Compound	Symmetry	System	Method	Remark	Result
Ga-Zn-O in the amorphous phase (Ga:Zn at. ratio 1:5)	-	O atom (neighbours Ga at 1.80 Å (which has 3 O), Ga at 1.86 Å (4 O), Zn at 1.99 Å (4 O); 2.76 Å from the defect) at an O vacancy (charge +2; the missing O was bonded to 2 Ga and 1 Zn; nearest metals Ga at 2.1 Å, Zn at 2.6 Å, Zn at 3.0 Å, Ga at 3.3 Å and Zn at 3.4 Å)	LAK with a full core hole on r2SCAN geometries	such values missed their lab check; a learned potential made the glass	O K-edge XAS onset shift vs. the same atom in the defect-free structure -0.56 eV; defect-induced shift of the same atom's O K-edge absorption centroid -0.07 eV
Rh	Fm-3m	randomly placed Sn atoms on Rh sites, 2.9 per 100 lattice sites, atoms at rest, averaged over directions	PBEsol + Kubo-Greenwood	-	residual electrical resistivity 10.4 micro-ohm cm; residual resistivity per unit defect concentration 3.6 μΩ cm per % of sites
fragmentation of surface-bound RhCl(CO)2 into surface-bound RhCl(CO) and CO on RhAl(110) with Al/Rh termination and a pre-existing Rh adlayer of 15.8 atoms nm⁻²	-	supercell area of 1.01 nm²	harmonic transition-state theory on optB88-vdW//rev-vdW-DF2	the same calculation in rev-vdW-DF2 missed its lab check on clean surfaces' barriers; the surface itself rearranges; may be too fast, as any rise to the separated fragments isn't counted	log10 of the forward rate coefficient in s⁻¹ at 200 °C 10.8; log10 of the forward rate coefficient in s⁻¹ at 300 °C 11.2; log10 of the forward rate coefficient in s⁻¹ at 400 °C 11.5; log10 of the reactive uptake coefficient per gas-surface collision at T = 300 °C 0.0
the gas-phase dissociation BCl2(NiPr2)⁻ → BCl(NiPr2)⁻ + Cl	-	-	ωB97M-V//ωB97X-D3(BJ)	not checked against measurements; the ion is at best metastable; a dipole-bound anion wouldn't show in this basis	ΔE of dissociation at 0 K 3.92 eV
gas-phase dissociative ionization e⁻ + Cu(nacnac)(NCMe) → Cu(NCMe) + nacnac⁺ (rearranged) + 2 e⁻	-	NCMe: acetonitrile, nacnac: N,N'-dimethyl-2,4-pentanediiminato	ωB97M-V//ωB97X-D3(BJ)	not checked against measurements	thermochemical threshold at 0 K 8.37 eV
O-covered Ir(111) (0.25 ML, fcc sites, 2×2)	-	N atom (in C3CoNO4; bonded to O and Co, and to Ir of the surface) of reacted Co(CO)3(NO) (split into C2CoNO3 (on Ir) and CO (on Ir and O)), 0.98 nm⁻² coverage	r2SCAN ΔSCF on r2SCAN+rVV10 geometries	its lab check passed, but had no case like this; other products may be lower	N 1s binding energy (referenced to the Fermi level, calibrated to one measured line) 400.03 eV
gas-phase dissociative electron attachment e⁻ + AlMe2(iPr-amd) → AlMe(iPr-amd)⁻ + CH3	-	iPr-amd: N,N'-diisopropylacetamidinato	B2GP-PLYP-D3(BJ)//ωB97X-D3(BJ)	not checked against measurements	thermochemical threshold at 0 K 3.30 eV
AlN in the flat-layer P6_3/mmc-type hexagonal structure (planarity imposed), with Zn on 8.33% and Ti on 8.33% of cation sites	-	in-plane cell vectors of the wurtzite phase's (0001) plane scaled by -2% biaxial strain, one special quasi-random Al40Zn4Ti4N48 cell	r2SCAN	not checked against measurements	energy difference from the wurtzite film, E − E_film(wurtzite) 513.2 meV per formula unit
initially clean NbN(100) after O-for-N substitution at 5.2 nm⁻²	-	reaction N(surface) + 1/2 O2(g) → O(surface) + 1/2 N2(g), 0.78 nm² supercell	r2SCAN+rVV10	not checked against measurements; the slab may be too thin	coverage-averaged reaction energy, 0 → this coverage -1.97 eV
BP (F-43m) with Sn on 6.25% of the B sites (2.7×10²¹ cm⁻³)	-	periodic array of neutral dopants, at the undoped r2SCAN lattice, no spin-orbit coupling	LAK on r2SCAN geometries	not checked against measurements	εF − εc for the undoped host with a jellium background at matched electron concentration 0.462 eV
polar orthorhombic (Pca21) HfO2 with Mg on 3.12% of the cation sites and Nb on 6.25% of the cation sites	-	cell relaxed to zero stress, single Hf29Nb2MgO64 SQS, all units switched together via the tetragonal structure	LDA	not checked against measurements	switching barrier Eb 67.6 meV per formula unit; energy of the polarization-reversed state with respect to the starting state, for a fixed dopant arrangement -1.0 meV per formula unit; half of the polarisation reversal 2P_s along the c-axis 57.0 μC/cm²
yttrium- and hydrogen-doped HfO2 in the nonpolar Pbcn o-phase (6.25% of cation sites and 3.12% of anion sites, respectively)	-	zero stress, one Hf30Y2O62H2 special quasirandom structure (SQS)	HSE06 on r2SCAN+rVV10 geometries	not checked against measurements	ΔE vs. Pca2_1 20.3 meV per formula unit
low-density non-crystalline InGaZnO4 (mass density 5.53 g/cm³)	-	O atom (neighbours Ga at 1.81 Å (which has 4 O), Ga at 1.83 Å (4 O), In at 2.26 Å (3 O); 2.77 Å from the defect) at an O vacancy with one H 2.5 Å away (charge -1; as H on metal; the missing O was bonded to 4 In; the metals nearest to the vacant site are In at 1.9 Å, In at 2.0 Å, In at 2.5 Å, In at 2.7 Å and Ga at 3.6 Å)	r2SCAN	such values missed their lab check; a learned potential made the glass; metals trap two of the electrons, and in HSE06 such forms are almost never as stable as charge +1; includes a lasting rearrangement of the glass	¹⁷O quadrupolar coupling constant C_Q 5.73 MHz; quadrupolar asymmetry 0.42
α-alumina	-	germanium–magnesium defect pair (Ge_Al–Mg_Al), charge +1, spin 1/2, about C1 symmetry, nucleus: O with 4 Al at 1.87 to 2.03 Å, 2.56 Å from the atom with the most spin	r2SCAN on HSE06 geometries	HSE06, which gave the structure, may spread the hole too far; the sign means little, as η is near 1	oxygen-17 quadrupole coupling constant (QCC) -0.97 MHz
SiH3SiH2SiH2 on Si-terminated tetragonal WSi2(112) in the presence of preadsorbed tungsten (18.5 × 10¹⁴ atoms/cm²)	-	supercell area of 1.24 nm²	rev-vdW-DF2	this method missed its lab check on clean surfaces; an adsorbate has partly split; an adsorbed state may be short-lived; the layer is metastable	ΔE_form (ref. SiH4(g) and H2(g)) -5.87 eV; change in adsorbate binding energy from the clean surface (positive = weakened, negative = strengthened) -4.79 eV
reaction Sc(Me-amd)(Cp)* → Sc(Cp)* + Me-amd* on Sc/Si-terminated ScSi(010) (axes c < a < b)	-	Me-amd: N,N'-dimethylacetamidinate	harmonic transition-state theory on RPBE//rev-vdW-DF2	-	log10 of the forward rate coefficient in s⁻¹ at 200 °C -3.5; log10 of the forward rate coefficient in s⁻¹ at 300 °C -0.6; log10 of the forward rate coefficient in s⁻¹ at 400 °C 1.5; log10 of the site-normalized backward rate constant in s⁻¹ at unit coverages, 300 °C 6.6
Si-N bond breaking in silicon nitride (modeled by the cluster Si(NH2)F2-NHSiH3) by an aqueous F⁻/NH4⁺ etchant	-	associative route in 1 M pre-associated etchant with 3 extra explicit solvent waters	PBE0-D3(BJ)/SMD//B3LYP-D4	this method missed its lab check; the vibrations don't confirm a saddle	ΔG‡(TS1) vs. separated reactants (Si–F formation, 25 °C) 30.1 kJ/mol
cyclo[CH2CH2CH2CH2CH2CH2]* splitting into cyclo[CH2CH2CH2CH2CH2CH]* and H* on Si-terminated C49-TiSi2 (021) (lattice axes a < c < b)	-	-	harmonic transition-state theory on RPBE//rev-vdW-DF2	-	log10 of the site-normalized backward rate constant in s⁻¹ at unit coverages, 300 °C -0.1; log10 of the reactive uptake coefficient per gas-surface collision at T = 300 °C -19.5
WH3F3···SiH3F product complex formed by gas-phase ligand exchange between WH2F4 and SiH4	-	calculated as a singlet	ωB97X-D3(BJ)	-	r(W–F) of the scissile bond 2.37 Å; W-F MBO (bond broken on reaction) 0.14; r(Si–H) of the scissile bond 4.28 Å; Si-H MBO (bond broken on reaction) 0.00; distance between the W and H atoms that become bonded in the reaction 1.70 Å; bond order (Mayer) of the W–H bond formed on going from reactants to products 0.86
In-Ga-Zn oxide (amorphous, 1:3:2 metal atomic ratio)	-	O atom (bonded to 1 Ga and 3 Zn; 2.92 Å from the defect) at an O vacancy holding two H (charge 0; as two H on metals; the missing O was bonded to 2 Ga and 2 Zn; nearest metals Zn at 1.9 Å, Ga at 2.0 Å, Ga at 2.1 Å, Zn at 2.4 Å and Zn at 3.4 Å)	r2SCAN	such values missed their lab check; a learned potential made the glass	¹⁷O quadrupolar coupling constant C_Q 3.41 MHz; quadrupolar asymmetry 0.41
single Si adatom on 1L h-BN	-	-	PBEsol	not checked against measurements	ΔE_ads from the free atom (negative = exothermic) -0.856 eV
In-Ga-Zn oxide (amorphous, 1:2:1 metal atomic ratio)	-	In atom (bonded to 5 O and 1 H; to 5 O without the defect; 1.87 Å from the defect) at an O vacancy holding one H (charge +1; as H on metal; the missing O was bonded to 1 In and 2 Zn; nearest metals Zn at 1.9 Å, In at 1.9 Å, Zn at 1.9 Å, Ga at 3.5 Å and Ga at 3.7 Å)	LAK on r2SCAN geometries	such values missed their lab check, which had only other elements; a learned potential made the glass; includes a lasting rearrangement of the glass; the sign means little, as η is near 1	indium-115 quadrupolar coupling C_Q 139 MHz
solid Fe(C5H4I)(C5H5) (C5H4I has SMILES Ic1cc[cH-]c1)	-	molecular crystal, space group Pc, 4 formula units per primitive cell	r2SCAN+rVV10//rev-vdW-DF2	the same calculation in rev-vdW-DF2 missed its lab check on differences between like compounds; melting and decomposition are ignored	log₁₀[p_vap(25 °C)/Pa] -0.6; log₁₀[p_vap(75 °C)/Pa] 1.7; log₁₀[p_vap(125 °C)/Pa] 3.3; temperature for a sublimation pressure of 1 Torr 361 K
4H-silicon carbide	P6_3mc	molybdenum interstitial (Mo_i), 4H polytype, charge +1, spin 1/2, about C3v symmetry, nucleus: Si with 4 C at 1.86 to 1.89 Å, 4.91 Å from the atom with the most spin, mean of 3 alike	HSE06	the isotropic part lacks core polarization	eigenvalue of A(²⁹Si) closest to zero -5.04 MHz; ²⁹Si hyperfine parameter A2 (principal values ordered by magnitude) -5.09 MHz; largest-magnitude principal component of A(²⁹Si) -6.14 MHz